According to LAK with a full core hole on r2SCAN geometries, an O atom (neighbours Ga at 1.83 Å (which has 4 O), Zn at 2.00 Å (4 O), In at 2.06 Å (5 O)) in amorphous InGaZnO4 with a low mass density of 4.75 g cm⁻³ (defect-free, quenched sample 7, 1 eV broadening, energy scale calibrated to ZnO's measured peak) (remark: such values missed their lab check; a learned potential made the glass) has an O K-edge absorption onset at a cross section of 0.25 Mb of 531.93 eV, an O K-edge XAS centroid (528–548 eV) of 538.34 eV and an oxygen K-shell absorption peak energy E_p (only peak) of 535.0 eV.